Computed values

Crystal, Symmetry, System, Functional, Remark, Result
C₂SeTeZr₄, P-6m2, -, WC, -, density of states within about 0.2 eV of the Fermi energy 0.226 states/eV per atom
HfMoPdTi, P4mm, -, HSE, -, calculated band gap Eg 0.0 eV
La3LuO6, P3m1, at 15 GPa, r²SCAN, -, calculated lowest direct band-gap energy E_dir 4.352 eV
SbAs3O4F4, P1, -, HSE06+D3(BJ), -, bulk modulus B 12 GPa
Au₂Pt, Cmcm, -, DFT-LDA, doubtful: it includes the strain energy of another functional's geometry, E_f 0.1 eV atom⁻¹
Pb2CdS2Se, P1, -, PET-OMat-S (machine-learned potential), -, average volume per atom 28 Å^3/atom
CsScTe₂, R-3m, -, PET-MAD-S 1.6 (machine-learned potential), -, average volume per atom 36 Å^3/atom
Li₂Na₂O₄Zr, C2/m, -, r2SCAN+D3(BJ)-ATM, -, "one-third of the trace of the high-frequency dielectric tensor 3.073; n_avg (long-wavelength limit, mean over directions) 1.753"
AgRh₂Y₃, P4/mmm, -, HSE, -, density of states within about 0.2 eV of the Fermi energy 0.380 states/eV per atom
Hf₃La, P-6m2, -, vdW-DF2, -, calculated band gap Eg 0.0 eV
α-CF₄, C2/c, pressurized to 4 GPa, DD-r2SCANH, -, calculated lowest direct band-gap energy E_dir 17.51 eV
Ga₃SrZn₂, P6/mmm, -, HSEsol, -, density of states within about 0.2 eV of the Fermi energy 0.337 states/eV per atom